- bcc Mo(110) with 8.0 H atoms per nm², deposited at random and annealed, mean of 2 samples, 112 Å² surface cell: r2SCAN (remark: not checked against measurements) fraction of reflected electrons that keep their in-plane wavevector 0.70, fraction of electrons reflected into another band 0.20
- fcc Ir(100) with one adsorbed O atom per cell, 118 Å² surface cell: r2SCAN (remark: not checked against measurements) fraction of reflected electrons that keep their in-plane wavevector 0.77, fraction of electrons reflected into another band 0.24
- Si-terminated fluorite CoSi2(111) with one adsorbed Si atom per cell, surface termination: first layer 0.77 Å above second layer ((Co)), surface unit cell area 147 Å²: r2SCAN (remark: not checked against measurements) fraction of reflected electrons that keep their in-plane wavevector 0.74, fraction of electrons reflected into another band 0.52
- CsCl-type NiAl(110) roughened by a half-monolayer strip of its own atoms between two straight steps, steps spaced roughly 12.1 Å apart, supercell area A = 70 Å²: r2SCAN (remark: not checked against measurements) fraction of reflected electrons that keep their in-plane wavevector 0.30, fraction of electrons reflected into another band 0.10